Calculated properties

1. FePd$_{5}$Si$_{3}$ in Amm2: DFT-r2SCAN bulk modulus 181 GPa
2. Ba$_{2}$MoN$_{3}$ in Cmce: DFT-r2SCAN bulk modulus 71 GPa
3. LaRuBeZn in Pmma: r²SCAN+rVV10 bulk modulus 82 GPa
4. LiMoCo2B8 in Amm2: DFT-r2SCAN bulk modulus 247 GPa
5. LiCoF$_{4}$ in P2$_{1}$/c: DFT-r2SCAN bulk modulus 69 GPa
6. MgRh$_{3}$ in Imm2: DFT-r2SCAN bulk modulus 203 GPa
7. ThHf$_{2}$Fe$_{9}$ in P6$_{3}$/mmc: DFT-r2SCAN bulk modulus 142 GPa
8. Ni$_{4}$Cu in R$\bar{3}$m: DFT-PBEsol bulk modulus 217 GPa
9. RaAu2SnS4 in Pban: DFT-r2SCAN bulk modulus 27 GPa
10. NiAl$_{5}$O$_{6}$(OH)$_{6}$ in Pmn2$_{1}$: r²SCAN+U bulk modulus 146 GPa
11. Cr3Fe3Ge2B in P-62m: DFT-r2SCAN bulk modulus 114 GPa
12. KSr$_{2}$Ti$_{2}$OsO$_{9}$ in P2$_{1}$/m: r²SCAN+U bulk modulus 187 GPa
13. Co$_{2}$Pt$_{3}$ in P$\bar{3}$m1: DFT-r2SCAN bulk modulus 228 GPa
14. LiCo$_{5}$Mn$_{6}$Si$_{12}$N$_{24}$ in P1: DFT-r2SCAN bulk modulus 196 GPa
15. AgGaGe$_{2}$As$_{4}$ in I$\bar{4}$: r²SCAN+rVV10 bulk modulus 69 GPa
16. Y4MnFe2GaO12 in P21/c: DFT-r2SCAN bulk modulus 187 GPa